H4PdO2I2 (Pmna), at 2.5 GPa | HSE06 | calculated band gap: 1.53 eV
TmMn₂Ge₂ (I4/mmm, no. 139), -1.5% biaxial strain in the (110) plane | HSE03 | calculated band gap: 0.00 eV
Pd₆BiTe₂ (I4mm, no. 107) | HSE06 | calculated band gap: 0.00 eV
ZnIr₂Ge (Fm-3m, no. 225) | HSE12 | calculated band gap: 0.00 eV
Ag₅FI₄ (I4/mmm, no. 139) | LDA (remark: doubtful: the gap is so narrow that the bands may be crossed or inverted) | calculated band gap: 0.02 eV
Sc₄SnSe₃ (Cmmm, no. 65), -2.25% biaxial strain in the (010) plane | PBEsol | calculated band gap: 0.00 eV
Sc₂S (P6₃mc, no. 186) | HSE06 | calculated band gap: 0.00 eV
CH₃N₃O₂Se (P-1, no. 2), at 4 GPa | HSE06+D3(BJ) | calculated band gap: 4.87 eV